First-principles data

[PET-OMat-S (machine-learned potential)] Al₂B₂PN₃ in Fmm2 (remark: doubtful: the cell and its end members may not have kept one structure): energy of mixing from AlBN2 and AlBP2 in the P-4m2 structure = 263.0 meV/atom